Computed values

r²SCAN run on BaAg(SO₄)₂ [C2/m] finished: per-atom electron population of the occupied Ag(4d) states = 9.4, centre of gravity of the occupied Ag 4d states with respect to the top of the valence band = -2.34 eV, per-atom electron population of the occupied Ba(5p) states = 6.0, centre of gravity of the occupied Ba 5p states with respect to the top of the valence band = -10.94 eV, per-atom electron population of the occupied S(3p) states = 1.2, centre of gravity of the occupied S 3p states with respect to the top of the valence band = -6.36 eV
r²SCAN run on Na2Gd2Ti3O10 [I4/mmm] finished: cell volume per atom = 12.0 Å3/atom
r²SCAN+rVV10 run on TlAgSbTe₃ [P2₁/m] finished: enthalpy of formation = -0.14 eV/atom
r²SCAN+U+rVV10 run on Cs₂CdMnCl₆ [Fm3̄m] finished: Bader partial charge averaged over Cs sites = 0.87 e, Bader partial charge averaged over Cd sites = 1.24 e, Bader partial charge averaged over Mn sites = 1.47 e, Bader partial charge averaged over Cl sites = -0.74 e
HSE06 run on Sr₂InSnSe₅ [Cmc2₁] finished: theoretical SOC-corrected band gap = 0.00 eV
r²SCAN run on BiAl(PO₄)₂ [C2/m] finished: theoretical spin-orbit-corrected direct band-gap energy = 3.43 eV
r²SCAN run on Na₂AgNpSe₄ [P2/m] finished: net magnetization = 0.12 T, spin polarization ratio at the Fermi level = 41 %
r²SCAN+rVV10 run on MnTa3Te8 [R3m] finished: per-atom electron population of the occupied Mn(3d) states = 5.6, normalized first moment of the occupied Mn 3d projected density of states about E_F = -2.87 eV, per-atom electron population of the occupied Ta(5d) states = 4.0, normalized first moment of the occupied Ta 5d projected density of states about E_F = -2.41 eV, per-atom electron population of the occupied Te(5s) states = 1.8, normalized first moment of the occupied Te 5s projected density of states about E_F = -11.30 eV